Calculations on a neutral Si atom on Ge's site in clean germanium (001) 2×1 surface under an equibiaxial in-plane strain of −3.0% (1.20 nm² surface cell) with r2SCAN+rVV10 (remark: this method missed its lab check) yield a segregation energy from the ninth atomic layer to the top atomic layer (negative if favourable) of 0.23 eV, a segregation energy from the ninth atomic layer to the second atomic layer (negative if favourable) of 0.03 eV, a segregation energy from the ninth atomic layer to the third atomic layer (between the dimer rows) (negative if favourable) of 0.02 eV, a segregation energy from the ninth atomic layer to the third atomic layer (under a dimer row) (negative if favourable) of -0.01 eV, a segregation energy from the ninth atomic layer to the fourth atomic layer (between the dimer rows) (negative if favourable) of 0.04 eV and a segregation energy from the ninth atomic layer to the fourth atomic layer (under a dimer row) (negative if favourable) of -0.02 eV.
With HSE06-D3(BJ)//r2SCAN+rVV10, we obtain for a neutral B atom on Ge's site in Ge(001) surface with a 2×1 surface unit cell and Cl termination (1.28 nm² surface cell) (remark: r2SCAN+rVV10 missed its lab check) a segregation energy from the ninth atomic layer to the top atomic layer (negative if favourable) of -0.02 eV, a segregation energy from the ninth atomic layer to the second atomic layer (negative if favourable) of -0.01 eV, a segregation energy from the ninth atomic layer to the third atomic layer (between the dimer rows) (negative if favourable) of 0.25 eV, a segregation energy from the ninth atomic layer to the third atomic layer (under a dimer row) (negative if favourable) of -0.03 eV, a segregation energy from the ninth atomic layer to the fourth atomic layer (between the dimer rows) (negative if favourable) of 0.19 eV and a segregation energy from the ninth atomic layer to the fourth atomic layer (under a dimer row) (negative if favourable) of -0.13 eV.
Calculations on a neutral C atom on Ge's site in clean germanium (001) 2×1 surface under an equibiaxial in-plane strain of −3.0% (1.20 nm² surface cell) with RPBE//r2SCAN+rVV10 (remark: r2SCAN+rVV10 missed its lab check) yield a segregation energy from the ninth atomic layer to the top atomic layer (negative if favourable) of -0.02 eV, a segregation energy from the ninth atomic layer to the third atomic layer (between the dimer rows) (negative if favourable) of 0.14 eV, a segregation energy from the ninth atomic layer to the third atomic layer (under a dimer row) (negative if favourable) of -0.62 eV, a segregation energy from the ninth atomic layer to the fourth atomic layer (between the dimer rows) (negative if favourable) of 0.14 eV, a segregation energy from the ninth atomic layer to the fourth atomic layer (under a dimer row) (negative if favourable) of -0.44 eV and a segregation energy from the ninth atomic layer to the sixth atomic layer (negative if favourable) of -0.09 eV.
With RPBE//r2SCAN+rVV10, we obtain for a neutral Ga atom on Si's site in clean silicon (001) 2×1 surface under an equibiaxial in-plane strain of −1.5% (2.29 nm² surface cell) (remark: r2SCAN+rVV10 missed its lab check; may include the trapping of the dopant's carrier) a segregation energy from the ninth atomic layer to the top atomic layer (negative if favourable) of -0.97 eV, a segregation energy from the ninth atomic layer to the second atomic layer (negative if favourable) of -0.34 eV, a segregation energy from the ninth atomic layer to the third atomic layer (between the dimer rows) (negative if favourable) of -0.18 eV, a segregation energy from the ninth atomic layer to the third atomic layer (under a dimer row) (negative if favourable) of -0.41 eV and a segregation energy from the ninth atomic layer to the sixth atomic layer (negative if favourable) of -0.01 eV.